{"formula": "wurtzite AlN", "sg": "P63mc", "case": "C on Al's site, charge -2, spin 1/2, about Cs symmetry, nucleus: N with 4 Al at 1.83 to 1.89 Å, 2.75 Å from the atom with the most spin", "xc": "HSE06", "remark": "this charge is never the stable one", "net p spin on the atom (in its PAW sphere) [electrons]": 0.013}
{"formula": "anatase (titanium(IV) oxide)", "case": "barium dopant on a titanium site, with the pure elements as reservoirs", "xc": "HSE06", "remark": "a hybrid suits this metal reservoir poorly; not checked against measurements", "formation energy with Fermi level in mid gap [eV]": 8.02, "most stable charge with Fermi level in mid gap [e]": 0.00, "formation energy with Fermi level at valence band top (charge 0) [eV]": 8.02, "formation energy with Fermi level at valence band top (charge -2) [eV]": 12.29}